We ran r²SCAN+D3(BJ) on trigonal Al₄Ga₄Te₃SeS₄ in No. 156 (-3% uniaxial strain along [11-20]) and found that its energy difference ΔE with respect to the unstrained lattice is 6.873 meV per atom and its σ (uniaxial, tension positive) is -2.918 GPa.
When tetragonal LiNa₂AsSe₄ in No. 82 is calculated with DFT-HSE06, the volume per atom is 25.9 Å3/atom.
We ran r²SCAN+D3(BJ) on triclinic Nb₂PtS₆ in No. 2 (C2/m order) and found that its volume per atom is 19.5 Å3/atom.
When monoclinic C₁₂H₁₆CdN₂S₈ in No. 12 (+0.8% biaxial strain in the (010) plane) is calculated with HSE06+D3(BJ) (remark: doubtful), the directional harmonic mean hole mass ⟨1/m_h*⟩⁻¹ is 2.954 m0.
We ran r²SCAN+rVV10 on triclinic C₁₆Co₂F₂₄S₈ in No. 2 and found that its volume per atom is 13.8 Å3/atom.
When Cs2Cu2ZrTe4 in C222 (-2.25% biaxial strain in the (001) plane) is calculated with PET-OMat-S (machine-learned potential), the energy difference ΔE with respect to the unstrained lattice is 4.989 meV per atom and the mean in-plane stress (negative in compression) is -1.074 GPa.
We ran MACE-MPA-0 (machine-learned potential) on tetragonal IrRu₃WSi₅ in No. 99 and found that its heat of formation is -0.43 eV atom⁻¹.
We ran DFT-HSE06 on SnCu2Zn3O6 in P31m and found that its volume per atom is 12.7 Å3/atom.
We ran DFT-HSE06 on orthorhombic AlCr₂VB₄ in No. 47 and found that its DOS within ~0.2 eV of E_F is 0.240 states/eV per atom, its modulus of rigidity (Hill average) is 221.3 GPa, its Hill-averaged Young's modulus is 522.6 GPa, its VRH Poisson's ratio is 0.181, its longitudinal wave velocity of the polycrystalline aggregate is 10.20 km/s and its S-wave velocity of the polycrystalline material is 6.369 km/s.
When stannite Cu2ZnGeS4 in I-42m is calculated with DFT-PBEsol, the volume per atom is 18.3 Å3/atom.
When rhombohedral Sn₄Ti₆Zr in No. 166 (-2% biaxial strain in the (0001) plane) is calculated with MS1, the DOS within ~0.4 eV of E_F is 0.946 states/eV per atom.
We ran OFR2 on triclinic Pt₂SnZrSe₈ in No. 1 and found that its effective mass of electrons is 0.69 m0.